At the r2SCAN+rVV10 level, RbBaCl3 in R3c shows a per-atom electron population of the occupied Rb(4p) states of 6.0, a Rb 4p-band center vs. VBM (occupied states) of -8.04 eV, a per-atom electron population of the occupied Ba(5p) states of 6.0, a Ba 5p-band center vs. VBM (occupied states) of -9.96 eV, a per-atom electron population of the occupied Cl(3p) states of 5.8 and a Cl 3p-band center vs. VBM (occupied states) of -0.44 eV.
At the DFT (r2SCAN) level, Mg5IrPt4 in #123 shows a per-atom electron population of the occupied Ir(5d) states of 8.6, an occupied Ir 5d band centre relative to E_F of -1.99 eV, a per-atom electron population of the occupied Pt(5d) states of 9.4 and an occupied Pt 5d band centre relative to E_F of -3.32 eV.